Computed values

cyclo[C(C(CH)(CH3))CHCHC(CH2)CHCH]_ad + O_ad → cyclo[C(C(C)(CH3))CHCHC(CH2)CHCH]_ad + OH_ad on the (10-11) surface of Ru by RPBE//rev-vdW-DF2 => activation energy E_a (reference: reactants adsorbed separately) 1.54 eV
the reaction NH* + O* → OH* + N* on Rh(111) by RPBE//rev-vdW-DF2 => activation energy E_a (reference: reactants adsorbed separately) 1.57 eV
*CH2CH(C)O + *O → *CHCH(C)O + *OH on Mo(111) by RPBE//rev-vdW-DF2 => activation energy E_a (reference: reactants adsorbed separately) 1.39 eV
the reaction cyclo[C(CHCH)CCHCHCH]* + O* → cyclo[C(CCH)CCHCHCH]* + OH* on Ir(211) by r²SCAN+rVV10//rev-vdW-DF2 (remark: the same calculation in rev-vdW-DF2 missed its lab check) => activation energy E_a (reference: reactants adsorbed separately) 2.40 eV